Au at the Σ13 (320)[001] symmetric tilt grain boundary in fcc Cu, substituting for Cu 1.3 Å from the boundary plane, one solute atom per 0.69 nm²
functional: r2SCAN
remark: this method missed its lab check
E_seg vs. substitutional solute in bulk Cu (E_seg < 0: segregation favored): -0.20 eV